transition-state theory on rev-vdW-DF2//r²SCAN+rVV10 run on clean W(110) surface, MoOF4 adsorbed on a full inhibitor layer of butanethiol (bound by BuSH → C4H9S* + ½ H2; 6.1 per nm²), less one molecule per cell,, 1.48 nm² periodic slab, gas held at 10 Pa (remark: not checked against measurements; it binds more strongly between the inhibitors; the adsorbed precursor is ionized, so this holds only at about one per cell; the reference layer relaxed to a lower form; with estimated vibrations) finished: log10 of the equilibrium fractional coverage of the molecular (non-dissociated) precursor state at 400 °C, ignoring its reactions = -2.3